ωB97M-V//r2SCAN+rVV10 gives the reaction [C6H6N]* + Hf(MeCp)2Me2 → Me* + [C6H6N]Hf(MeCp)2Me (Hf(MeCp)2Me2 = dimethylbis(methylcyclopentadienyl)hafnium) at a full inhibitor layer of aniline (bound by aniline + OH* → C6H6N* + H2O; 4.2 per nm²), less one molecule per cell, on amorphous HfO2 surface bearing 6.7 OH groups per nm² (1.19 nm² surface unit cell) (remark: not checked against measurements; from a constrained structure, not a true saddle; one patch of a glass that a learned potential made) an ETS − E(separated reactants) of 0.66 eV and a ΔE‡ (from the adsorbed state) of 1.64 eV.